{"formula": "Ga3AlAs2P2", "sg": "P1", "case": "Ge substitutional on Ga (Ge_Ga) (site 3 of 3), site fraction 1/12", "xc": "PET-OMat-S (machine-learned potential)", "ΔE_sub [eV]": 0.98}
{"formula": "ordered Sb2S1.5Se1.5", "sg": "Pmc21", "case": "2D form, 2L", "xc": "PBE+D3(BJ)", "average nearest-neighbor distance [Å]": 2.610, "z_max − z_min of the atomic positions [Å]": 10.78, "mean interlayer distance [Å]": 5.710}
{"formula": "SrSbSe3", "sg": "R-3", "case": "2D form, 1L", "xc": "rev-vdW-DF2", "remark": "doubtful: it includes the strain energy of another functional's geometry", "E_form [eV atom⁻¹]": -0.68}
{"formula": "strontium aluminum silicide SrAl2Si2", "sg": "P-3m1", "xc": "PW91", "DOS within ~0.2 eV of EF [states/eV per atom]": 0.133}
{"formula": "AlB2P2As", "sg": "Imm2", "xc": "PET-OMat-S+D3(BJ) (machine-learned potential)", "remark": "without LO-TO splitting", "highest Γ-point phonon frequency [1/cm]": 711}
{"formula": "ordered WTe0.5Se1.5", "sg": "P3m1", "xc": "LDA", "average volume per atom [A^3/atom]": 20.8}
{"formula": "Sr2CrO4Cl", "sg": "Pbcm", "case": "Br substitutional on Cl (Br_Cl), site fraction 1/4", "xc": "PW91", "computed largest Eg near the Fermi energy [eV]": 2.116, "computed energy gap between occupied and unoccupied states [eV]": 0.000}
{"formula": "MoAs2", "sg": "C2/m", "case": "(100) surface, 3.9 Å film", "xc": "r²SCAN", "work function [eV]": 4.54}
{"formula": "orthorhombic chromium monoboride", "xc": "WC", "DOS within ~0.2 eV of EF [states/eV per atom]": 0.682, "average Fermi velocity [10⁵ m/s]": 3.351}
{"formula": "zirconium titanium nitride Zr5TiN6", "sg": "Pmmm", "case": "Nb substitutional on Zr (Nb_Zr) (site 1 of 3), site fraction 1/10", "xc": "r²SCAN", "unit-cell parameter a [Å]": 3.198, "lattice constant b [Å]": 4.523, "c [Å]": 9.596, "average of the 6 shortest interatomic distances from the doping site [Å]": 2.254, "volumetric strain based on volume per atom [%]": -1.089}
{"formula": "W3S4Se2", "sg": "Cm", "xc": "r2SCAN+D3(BJ)", "mean interlayer distance [Å]": 6.315}
{"formula": "ordered Sn0.5Ge0.5O2 (001) surface", "sg": "P21/c", "case": "4.9-Å-thick slab", "xc": "RPBE", "electron affinity χ [eV]": 6.00}
{"formula": "yttrium lutetium nitride YLuN2", "sg": "P4/mmm", "case": "(110) slab, 9.5-Å-thick slab", "xc": "LDA", "electron affinity χ [eV]": 3.40}
{"formula": "molybdenum chromium silicide MoCr2Si6", "sg": "C222", "case": "Ta substitutional on Mo (Ta_Mo), site fraction 1/4", "xc": "PW91", "computed energy gap between occupied and unoccupied states [eV]": 0.000}
{"formula": "CaMgGe2Si2 (11-20) surface", "sg": "R3m", "case": "3.8-Å-thick slab", "xc": "GGA-PBEsol", "work function [eV]": 4.03}
{"formula": "Ni2AsBi", "sg": "P-6m2", "case": "Pb substituting for Bi, 1 in 8", "xc": "GGA-PBEsol", "ΔE_sub [eV]": 0.07}